Simulation summary

DFT-r2SCAN run on Sr3Co(CN)3 (P6_3/m, no. 176), (10-10) facet, top layer N, then Sr finished: azimuthally averaged tensile surface stress = 0.5 N/m
r²SCAN+rVV10 with HSE06 band edges run on K2LiInAs2 (Cmce, no. 64), hydrogen interstitial, under the most favorable growth conditions for the defect finished: defect formation enthalpy with the Fermi energy at midgap = 1.38 eV
r²SCAN with HSE06 band edges run on Mg2Ti3O8 (P6_3mc, no. 186), antisite titanium on the magnesium sublattice, on the 2b lattice site, (x, y, z) = (1/3, 2/3, 0.39) (remark: further charges may be stable) finished: number of unpaired electrons in the +2 charge state = 0.00, number of unpaired electrons in the +1 charge state = 1
DFT-HSE06 run on In0.25Sc0.75NbO4 (P2/c, no. 13), substitutionally disordered alloy finished: theoretical E_gap = 5.11 eV
DFT-HSE06 run on monoclinic HfO2 (P2_1/c, no. 14), pair made of a silicon substitutional on hafnium and a nitrogen interstitial finished: (+5/+3) thermodynamic transition level above the valence band edge = 0.42 eV, (+5/+3) thermodynamic transition level below the conduction band edge = 5.27 eV, (+3/+2) thermodynamic transition level above the valence band edge = 1.58 eV, (+3/+2) thermodynamic transition level below the conduction band edge = 4.11 eV, (+2/+1) thermodynamic transition level above the valence band edge = 2.36 eV, (+2/+1) thermodynamic transition level below the conduction band edge = 3.33 eV
DFT-r2SCAN run on BaUTiO6 (P2_1/c, no. 14), (100) facet, top layer Ba, then O finished: γ_surf = 0.59 J/m²
r²SCAN+rVV10 with HSE06 band edges run on YSbSe3 (P2_1/m, no. 11), vacant antimony site finished: E_ZPL (electron capture, initial charge -2) = 0.91 eV, reorganization energy for electron capture by the q = -2 defect = 0.31 eV, avg. phonon energy (e⁻ capture at q = -2) = 24 meV, lower-bound estimate of the Huang–Rhys parameter S for electron trapping in charge state -2 = 12.9, classical activation energy for non-radiative electron capture by a centre of charge -2 = 0.29 eV, free-to-bound emission peak (radiative electron capture, initial q = -2) = 0.60 eV
r²SCAN with HSE06 band edges run on luzonite Ga0.75Al0.25As (P-43m, no. 215), arsenic self-interstitial, under the most favorable growth conditions for the defect finished: defect formation enthalpy with the Fermi energy at midgap = 3.70 eV
r²SCAN+rVV10 with HSE06 band edges run on BaS3 (P-42_1m, no. 113), nitrogen substitutional on sulfur, 4e position (0.18, 0.68, 0.48), grown under conditions most conducive to this defect finished: defect formation enthalpy with the Fermi energy at midgap = 2.90 eV
r²SCAN with HSE06 band edges run on NaZnPO4 (P2_1/c, no. 14), fluorine substitutional on oxygen, 4e position (0.42, 0.17, 0.07), grown under conditions most conducive to this defect finished: formation energy at the VBM for charge state +1 = -2.27 eV, formation energy at the VBM for charge state 0 = 2.47 eV, formation energy at the VBM for charge state -1 = 5.68 eV
r²SCAN+U run on Ge0.875V0.125O2 (P4_2/mnm, no. 136), substitutionally disordered alloy finished: cell volume per atom = 9.4 Å³/atom
DFT-r2SCAN run on Sc2Rh5GaB2 (P4/mbm, no. 127), (100) facet, top layer Sc, then Rh finished: E_vac − E_F = 4.21 eV
DFT-r2SCAN run on VRhZn (P4/nmm), (001) surface, ending in Zn over Rh finished: displacement of surface zinc atoms away from the middle of the slab = -0.04 Å
r²SCAN with HSE06 band edges run on AlSiP3 (Pnma, no. 62), germanium substitutional on phosphorus, on the 8d position, fractional coordinates 0.11, 0.06, 0.61 finished: (0/-1) thermodynamic transition level above the valence band edge = 0.13 eV, (0/-1) thermodynamic transition level below the conduction band edge = 0.74 eV
DFT-HSE06 run on skippenite (Bi2TeSe2) (R-3m), Se on Bi's site finished: (+1/-1) thermodynamic transition level above the valence band edge = 0.48 eV, (+1/-1) thermodynamic transition level below the conduction band edge = 0.72 eV
DFT-r2SCAN run on D022 VPd3 (I4/mmm), (001) surface, ending in VPd over 2 Pd finished: E_vac − E_F = 4.63 eV
DFT-r2SCAN run on monoclinic Ba2BiTaO6, electron trapped by its own lattice distortion (remark: The perfect crystal gains by a distortion that a defect or a carrier set off in another calculation, so it is probably unstable at 0 K, and these numbers are for the undistorted form) finished: stabilisation energy of the self-trapped state = 0.35 eV, E_c − E_t = 2.20 eV, structural distortion energy ΔE_dist = 1.85 eV
DFT-HSE06 run on ZnSe (F-43m, no. 216), Sn(i) diffusion, zinc-blende, q = 0 finished: barrier to long-range migration in three dimensions = 0.49 eV
r²SCAN with HSE06 band edges run on Cd2Si2AsP3 (C2, no. 5), hydrogen interstitial, under the most favorable growth conditions for the defect finished: defect formation enthalpy with the Fermi energy at midgap = 1.49 eV
DFT-r2SCAN run on TiSnO4 (Cmmm, no. 65), neutral vacant oxygen site, 4g position, fractional coordinates 0.3, 0, 0, O-rich chemical potential finished: defect formation energy (no ionic relaxation) = 4.88 eV, variation of the total magnetic moment = 0.0 μ_B
r²SCAN+rVV10 run on C16H12MnN2O4 (P-1, no. 2), (112) facet, top layer H (out of CH), then O (out of OH2), N, a half layer of C, H, 2 H (out of OH2), C (out of CH) and C, from the bulk band edges finished: VBM depth below vacuum = 4.97 eV
r²SCAN with HSE06 band edges run on ScTaO4 (Pnc2), F on O's site, site 4c at 0.19 0.21 0.29 (remark: further charges may be stable) finished: ZPL (h⁺ capture at q = 0) = 4.69 eV, structural relaxation energy after a defect of charge 0 captures a hole = 0.87 eV, mean phonon energy of the q → q + 1 hole-capture transition with q = 0 = 86 meV, lower bound to the Huang-Rhys S factor for hole capture at a centre in charge state 0 = 10.1, classical nonradiative hole-trapping barrier (defect charge 0 before capture) = 4.22 eV, free-to-bound emission peak (radiative hole capture, initial q = 0) = 3.82 eV
r²SCAN with HSE06 band edges run on rock-salt KH, cadmium substitutional on potassium, chemical potential limit: equilibrium with host decomposition phases (remark: further charges may be stable) finished: defect formation enthalpy with the Fermi energy at midgap = 1.39 eV
DFT-HSE06 run on beta-Si3N4 (P6_3/m, no. 176), pair made of an oxygen substitutional on nitrogen and an oxygen interstitial finished: metastable (-2/-3) thermodynamic transition level above the valence band edge = 4.67 eV, metastable (-2/-3) thermodynamic transition level below the conduction band edge = 1.10 eV